compound & symmetry & system & method & remark & result \\
\hline
Cd5SeS4 & Cmc21 & - & a search for surface states (r2SCAN) & - & calculated energy range of the band gap covered by surface states 0.00 eV; calculated in-gap extent of occupied surface states above the bulk VBM 0.00 eV; calculated in-gap extent of unoccupied surface states below the bulk CBM 0.00 eV \\
Cd$_3$HgS$_4$ & P-43m, #215 & face: (1 1 0) & a search for surface states (r2SCAN+rVV10) & - & calculated energy range of the band gap covered by surface states 0.08 eV; calculated in-gap extent of occupied surface states above the bulk VBM 0.08 eV; calculated in-gap extent of unoccupied surface states below the bulk CBM 0.00 eV \\
CaSnSr & Pnma, #62 & face: (0 1 0) & a search for surface states (r2SCAN) & - & calculated energy range of the band gap covered by surface states 0.08 eV; calculated in-gap extent of occupied surface states above the bulk VBM 0.08 eV; calculated in-gap extent of unoccupied surface states below the bulk CBM 0.00 eV \\
chalcopyrite silver aluminum telluride & - & face: (1 0 2) & a search for surface states (r2SCAN+rVV10) & - & calculated energy range of the band gap covered by surface states 0.31 eV; calculated in-gap extent of occupied surface states above the bulk VBM 0.05 eV; calculated in-gap extent of unoccupied surface states below the bulk CBM 0.26 eV \\
BeO$_2$Zn & Pna2$_1$, #33 & - & a search for surface states (r2SCAN) & may differ on a face or cut of like energy & calculated energy range of the band gap covered by surface states 0.23 eV; calculated in-gap extent of occupied surface states above the bulk VBM 0.23 eV; calculated in-gap extent of unoccupied surface states below the bulk CBM 0.00 eV \\
BeCu$_2$GeTe$_4$ & I-4, #82 & - & a search for surface states (r2SCAN) & a narrow gap among heavy atoms, without spin-orbit coupling & calculated energy range of the band gap covered by surface states 0.27 eV \\
AlCdCuS$_3$ & C222$_1$, #20 & - & a search for surface states (r2SCAN) & may differ on a face or cut of like energy & calculated energy range of the band gap covered by surface states 0.00 eV; calculated in-gap extent of occupied surface states above the bulk VBM 0.00 eV; calculated in-gap extent of unoccupied surface states below the bulk CBM 0.00 eV \\
Ba8Zr3Sb4O24 & P-3m1 & - & a search for surface states (r2SCAN) & - & calculated energy range of the band gap covered by surface states 0.26 eV; calculated in-gap extent of occupied surface states above the bulk VBM 0.25 eV; calculated in-gap extent of unoccupied surface states below the bulk CBM 0.01 eV \\
half-Heusler NbRuSb & F-43m, #216 & - & a search for surface states (r2SCAN) & may differ on a face or cut of like energy & calculated energy range of the band gap covered by surface states 0.57 eV \\
AlAsGaP & I2$_1$2$_1$2$_1$, #24 & - & a search for surface states (r2SCAN) & may differ on a face or cut of like energy & calculated energy range of the band gap covered by surface states 0.41 eV; calculated in-gap extent of occupied surface states above the bulk VBM 0.00 eV; calculated in-gap extent of unoccupied surface states below the bulk CBM 0.41 eV \\
TlY3O6 & R-3 & face: (2 1 4) & a search for surface states (r2SCAN) & - & calculated energy range of the band gap covered by surface states 0.82 eV; calculated in-gap extent of occupied surface states above the bulk VBM 0.56 eV; calculated in-gap extent of unoccupied surface states below the bulk CBM 0.25 eV \\
chalcopyrite BeGeP$_2$ & - & face: (1 1 0) & a search for surface states (r2SCAN) & - & calculated energy range of the band gap covered by surface states 0.44 eV; calculated in-gap extent of occupied surface states above the bulk VBM 0.00 eV; calculated in-gap extent of unoccupied surface states below the bulk CBM 0.44 eV \\
AsRhSb & P2$_1$/c, #14 & - & a search for surface states (r2SCAN) & may differ on a face or cut of like energy; a narrow gap among heavy atoms, without spin-orbit coupling & calculated energy range of the band gap covered by surface states 0.41 eV \\
hexagonal Al$_4$C$_4$Si & - & - & a search for surface states (r2SCAN) & may differ on a face or cut of like energy; a learned potential puts a cut that couldn't be used 0.64 J/m² lower & calculated energy range of the band gap covered by surface states 1.47 eV \\
AlGeTe$_3$ & R-3, #148 & - & a search for surface states (r2SCAN) & - & calculated energy range of the band gap covered by surface states 0.00 eV; calculated in-gap extent of occupied surface states above the bulk VBM 0.00 eV; calculated in-gap extent of unoccupied surface states below the bulk CBM 0.00 eV \\
As$_2$O$_{11}$Ti$_4$ & C2/c, #15 & face: (0 0 1) & a search for surface states (r2SCAN) & may differ on a face or cut of like energy & calculated energy range of the band gap covered by surface states 0.00 eV; calculated in-gap extent of occupied surface states above the bulk VBM 0.00 eV; calculated in-gap extent of unoccupied surface states below the bulk CBM 0.00 eV \\